Calculated properties

formula	symmetry	case	theory	result
(100) monoclinic KEuPdO$_{3}$ surface	C2/m	12.6-Å-thick slab	HISS	maximum atom-resolved spin moment 5.971 μ_B
HfSn2Se6	R-3	P substituting for Se, 1 in 24	PET-OMat-S+D3(BJ) (machine-learned potential)	substitutional energy 1.77 eV